At the RPBE//rev-vdW-DF2 level, the reaction Ru(cymene)(tmm)* → Ru(cymene)* + tmm* on Ru(0001) precovered with 10.1 H per nm² (1.59 nm² cell, cymene: p-cymene, tmm: trimethylenemethane) (remark: the search may have missed a lower arrangement of the layer; the path may rise further; only an estimate, as no saddle converged; the reactant is unbound in this method, so this means little; the top lies below the separated reactants or products) shows a forward activation barrier from the adsorbed reactant of -0.93 eV.

According to rev-vdW-DF2, the reaction MoH2(EtCp)2* → MoH2(EtCp)* + (EtCp)* on Mo(110) (remark: this method missed its lab check; it probably has a faster way to split) has a forward activation barrier from the adsorbed reactant of 0.36 eV and an apparent activation energy relative to the gas-phase reactant of -4.41 eV.

According to r2SCAN+rVV10//rev-vdW-DF2, *NBN → *BN + *N over Rh(211) (remark: the same calculation in rev-vdW-DF2 missed its lab check; the barrier may be too low, as DFT didn't follow the whole path; the slab's lower magnetic state isn't used) has a forward activation barrier from the adsorbed reactant of 0.58 eV.